We ran r2SCAN molecular dynamics on the recoil ejection of F from the surface of Si(111), with one Cl on each top Si atom, then modified (Cl replaced by F: 5.2 per nm²) (kick along the outward normal to the F atom, which has 1 F-Si bond to the surface and lies 0.45 Å below the highest atom, 1.15 nm² cell at 0 K) (remark: this method missed its lab check on differences between elements' cohesive energies; from the kinematics of one elastic head-on hit from behind, so not a sputtering threshold) and found that its min. He ion impact energy for threshold recoil is 11.6 eV, its min. Ne ion impact energy for threshold recoil is 6.65 eV, its min. Ar ion impact energy for threshold recoil is 7.61 eV, its min. Kr ion impact energy for threshold recoil is 11.0 eV, its min. Xe ion impact energy for threshold recoil is 15.0 eV and its minimum incident electron energy to transfer the threshold recoil energy is 54.6 keV.
We ran PBEsol + defect scattering theory on Ti on Si's site in VSi2 (P6222) (remark: not checked against measurements; only the initial slope, as a whole at.% may add far less) and found that its direction-averaged residual resistivity per atomic percent in the dilute limit is 44.4 μΩ cm per at.%.
When CH₃I on the Al/Ir-terminated (110) surface of IrAl is calculated with rev-vdW-DF2, the minimum bond length from adsorbed-species iodine to surface iridium is 2.70 Å, the length of the C–H bond in the adsorbed state is 1.09 Å and the length of the C–I bond in the adsorbed state is 2.18 Å.
When a carbon interstitial (Cᵢ) in AlMo₃ (Pm-3n) is calculated with r2SCAN + defect scattering theory (remark: not checked against measurements), the residual resistivity per atomic percent in the dilute limit is 21.3 μΩ cm per at.%.
When antipolar orthorhombic HfO₂ (space group Pbca) in which aluminum and titanium substitute for 6.25% and 3.12% of the cations, respectively, and 1.56% of the oxygen sites are left empty to compensate (stress-free, one quasi-random Hf29Al2TiO63 cell) is calculated with r2SCAN (remark: not checked against measurements), the shortest pseudocubic lattice parameter is 4.986 Å, the b_pc (a_pc ≤ b_pc ≤ c_pc) is 5.031 Å and the pseudocubic long-axis length is 5.198 Å.
When the reaction 1/2 Cl2(g) → Cl(surface) on monolayer MoS2, after adsorbing 8.6 Cl per nm² (1.40 nm² cell) is calculated with r2SCAN+rVV10 (remark: not checked against measurements; a rebuilt layer, which a real surface needn't reach), the mean ΔE_rxn from zero up to this coverage is 0.02 eV and the average reaction energy from 2.9 per nm² to this coverage is -0.18 eV.
We ran B3LYP-D4/C-PCM with no outer waters on [Zr(C₁₀H₁₂N₂O₈)(H₂O)₂](aq) (dodecahedral, singlet, ligand bound by 2 amine N and 4 carboxyl O; ligand, in any protonation state: ethylenediaminetetraacetate) and found that its highest harmonic vibrational frequency is 3817 1/cm.
When the reaction Zn* + 2 HCOOH(g) → Zn vacancy holding 2 H + Zn(HCOO)2(g) at a top Zn atom (originally bonded to 3 O) on bare wurtzite ZnO(10-10) (1.34 nm² cell) is calculated with r2SCAN+rVV10 (remark: this method missed its lab check on which materials etch), the net reaction energy per atom removed is -0.32 eV.
We ran RPBE on rescaled rev-vdW-DF2 geometries on N absorbed interstitially just under the (0001) surface of Ru (the most weakly bound atom of an adsorbed layer of 5.2 N atoms/nm² (3 per cell), with the others left on the surface, most stable site 2.15 to 4.3 Å deep) (remark: the same calculation in rev-vdW-DF2 missed its lab check on pure metals) and found that its energy with respect to surface-adsorbed N is 2.30 eV.
When an O atom (bonded to 2 In and 2 Zn at 1.98 to 2.23 Å) in amorphous In-Ga-Zn oxide (In:Ga:Zn = 4:2:3) (defect-free, quenched sample 5) is calculated with HSE06 on r2SCAN geometries (remark: such values missed their lab check; a learned potential made the glass; the sign means little, as η is near 1), the NQCC C_Q for ¹⁷O is -2.24 MHz.
We ran r2SCAN on a free-standing 2.32 nm thick (110) film of RhAl (Pm-3m) (11 atomic layers) (remark: this method missed its lab check on elements' work functions) and found that its workfunction ϕ is 4.95 eV.
We ran ωB97M-V//r2SCAN+rVV10 on the reaction O-H* + Ru(cymene)(chd) → O-Ru(cymene)(chd·H)* (Ru(cymene)(chd) = (1,3-cyclohexadiene)(p-cymene)ruthenium) on a-Al₂O₃ with an OH site density of 7.2 sites/nm² (1.11 nm² cell) (remark: r2SCAN+rVV10 missed its lab check on barriers; a lower path may exist; crowded by its periodic images; includes a surface proton's move; one patch of a glass that a learned potential made; the saddle may be that of another motion; the slab has a lower form) and found that its activation energy from the adsorbed state is 0.98 eV.
We ran r2SCAN + spin-orbit coupling on CrB-type vanadium monoboride (Cmcm) (remark: not checked against measurements) and found that its resistivity–mean free path product for transport along a, constant-λ approximation is 18.1 ×10⁻¹⁶ Ω m², its ρ₀λ product along b (constant mean free path approximation) is 12.0 ×10⁻¹⁶ Ω m², its ρ₀λ product along c (constant mean free path approximation) is 11.9 ×10⁻¹⁶ Ω m² and its directionally averaged resistivity–mean free path product, constant-λ approximation is 13.5 ×10⁻¹⁶ Ω m².
When Mo(CO)6 adsorbed on a full inhibitor layer of trimethoxy(propyl)silane (bound by Si(nPr)(OMe)3 → SiC5H13O2* + CH2O* + ½ H2; 2.0 per nm²), less one molecule per cell, on bare W(110) slab (1.48 nm² cell) is calculated with transition-state theory on rev-vdW-DF2//r2SCAN+rVV10 (remark: not checked against measurements; the reference layer relaxed to a lower form; with estimated vibrations), the log10 of the first-order rate constant for molecular desorption in s⁻¹ at 150 °C is 11.8.
We ran DD-PBE0 on an O vacancy holding two H in amorphous In-Ga oxide (In:Ga = 3:1) (mean over sites) (remark: a learned potential made the glass; not checked against measurements) and found that its charge-state transition level (2+/0) under the CBM is -0.66 eV and its energy of the conduction band minimum relative to the (+2/0) transition level, after any downhill hop at each charge is -0.54 eV.
When an isolated F⁰–Hf⁰ atom pair (lowest electronic state found, relative to the separate atoms) is calculated with scalar-relativistic CCSD(T) (remark: not checked against measurements), the E_int at R = 0.2 Å is 10146.7 eV, the E_int at R = 0.25 Å is 6204.8 eV, the E_int at R = 0.3 Å is 4016.2 eV, the E_int at R = 0.35 Å is 2667.5 eV, the E_int at R = 0.4 Å is 1828.6 eV and the E_int at R = 0.45 Å is 1294.0 eV.
We ran ωB97M-V/SMD//B3LYP-D4 with no outer waters on the aqueous conversion of [Cu(NO2)(H2O)5]⁺ (octahedral, doublet, ligand bound by 1 N) to [Cu(NO2)(H2O)3]⁺ (square planar, doublet, ligand bound by 1 N) (balanced by liquid water; ligand, in any protonation state: nitrite) (remark: not checked against measurements) and found that its standard Gibbs free energy change at 25 °C is 16.7 kJ mol⁻¹.
When gaseous WCl2 (name: tungsten dichloride) is calculated with ωB97M-V//ωB97X-D3(BJ) (remark: a ground state's spin is unsure), the cation energy change on optimisation from the neutral molecule's geometry is -0.27 eV and the E(anion//anion) − E(anion//neutral) is -0.22 eV.
When gaseous Mo(allyl)(CO) (name: (allyl)(carbonyl)molybdenum) is calculated with ωB97M-V//ωB97X-D3(BJ) (remark: a ground state's spin is unsure), the cation energy change on optimisation from the neutral molecule's geometry is -0.39 eV and the E(anion//anion) − E(anion//neutral) is -0.02 eV.
When the reaction O-H* + Ta(NMe2)5 → O-Ta(NMe2)4* + HNMe2 (Ta(NMe2)5 = pentakis(dimethylamido)tantalum) at a full inhibitor layer of (dimethylamino)trimethylsilane (bound by SiMe3(NMe2) + H* → SiC3H9* + C2H7N; 2.8 per nm²) on a-SiO₂ with an OH site density of 4.1 sites/nm² (1.45 nm² cell, gas at 10 Pa) is calculated with transition-state theory on ωB97M-V//r2SCAN+rVV10 (remark: not checked against measurements; a higher saddle may lie on the way; one patch of a glass that a learned potential made; the slab has a lower form; with estimated vibrations), the Arrhenius parameter E_a for the rate constant from the adsorbed state at 250 °C is 2.71 eV, the log k (base 10, k in s⁻¹) for the surface reaction from the adsorbed state at 250 °C is -13.4 and the decadic logarithm of the reaction probability per incident molecule at 250 °C is -29.4.
We ran r2SCAN+rVV10 on Si(OEt)4 adsorbed on fluorinated monoclinic ZrO2(-111), with 18.0 F per nm² (coverage 0.75 per nm², intact) (remark: not checked against measurements; the surface is metastable, as it has a lower form; a bond of the surface opens) and found that its E_slab+ads − E_slab − E_ads,free is -1.64 eV.
We ran HSE06-D3(BJ)//r2SCAN+rVV10 with a CCSD(T) cluster correction on the etch step (*N)3Si(NH2) + H2O(g) → (*N)2Si(NH2)(OH) + *NH (H2O breaking the Si-N back bond) on β-Si3N4(10-10) with 4.5 NH2 and 4.5 NH per nm² (1.32 nm² cell) (remark: not checked against measurements) and found that its ΔE_ads prior to reaction (< 0 when bound) is -0.57 eV.
We ran PBEsol on r2SCAN+rVV10 geometries on Nb in place of Ga at the 180° domain wall on (21-30) in wurtzite GaN (an IDB* with a kink every 2½ cells, whose step moves those kinks, charge +2, one defect per 87 Å² of wall) (remark: not checked against measurements; uncorrected for its images' field, which can attract the wall) and found that its ΔE‡ of the domain-wall step through the defect, easier direction is 0.655 eV, its domain-wall step barrier through the defect, harder direction is 0.659 eV, its overall energy barrier for the domain wall to pass the defect, easier direction is 1.295 eV and its largest overall uphill energy for the domain wall to get past the defect, harder of the two directions is 1.296 eV.
When the elementary step CH₃CHCH₃* + * → CH₃CCH₃* + H* on Al₃Ti(110) with Al termination is calculated with harmonic transition-state theory on optB88-vdW//rev-vdW-DF2 (remark: the same calculation in rev-vdW-DF2 missed its lab check on barriers), the log10 of the forward rate coefficient in s⁻¹ at 200 °C is -1.4, the log10 of the forward rate coefficient in s⁻¹ at 300 °C is 1.0, the log10 of the forward rate coefficient in s⁻¹ at 400 °C is 2.8 and the log10 of the reverse rate coefficient in s⁻¹ per surface site at 300 °C, for unit coverages of the reacting species is 4.4.